{"formula": "bare monoclinic ZrO2(-111) substrate", "case": "ordered monolayer of the amine C6H7N (R-NH2 → RNH2*, R = phenyl)", "xc": "optB88-vdW on rev-vdW-DF2 geometries", "remark": "this kind of calculation missed its lab check", "energetically most favourable coverage on a per-molecule basis, of 2.25 and 4.51 [molecules/nm²]": 2.25}